Calculations on a Ga atom (neighbours O at 1.83, 1.87, 1.88 and 1.93 Å; nearest metal Ga at 2.93 Å; 4.08 Å from the defect) at an O vacancy holding one H (charge 0; as H on metal; the missing O was bonded to 1 Ga and 3 Zn; nearest metals Zn at 1.8 Å, Zn at 2.0 Å, Ga at 2.2 Å, Zn at 2.5 Å and Zn at 3.2 Å) in amorphous In-Ga-Zn oxide (In:Ga:Zn = 1:3:6) with LAK on r²SCAN geometries (remark: a learned potential made the glass; this form is never the stable one in HSE06) yield a N_s↑ − N_s↓ in the atom's PAW sphere of 0.007 electrons, an α minus β p-electron population in the atom's PAW sphere of 0.006 electrons and a spin-up minus spin-down d occupation in the atom's PAW sphere of 0.005 electrons.
With LAK on r²SCAN geometries, we obtain for an O atom (neighbours Zn at 2.04 Å (which has 4 O), In at 2.15 Å (5 O), In at 2.18 Å (5 O), In at 2.18 Å (3 O); 2.98 Å from the defect) at an O vacancy with one H 2.5 Å away (charge 0; as H on metal; the missing O was bonded to 3 In; the metals nearest to the vacant site are In at 2.1 Å, In at 2.1 Å, In at 2.2 Å, Zn at 2.9 Å and Ga at 3.5 Å) in InGaZnO4 quenched into the amorphous state at 3 K ps⁻¹ (remark: a learned potential made the glass; it may ionize in a larger cell; this form is never the stable one in HSE06) a N_s↑ − N_s↓ in the atom's PAW sphere of 0.008 electrons and an α minus β p-electron population in the atom's PAW sphere of 0.042 electrons.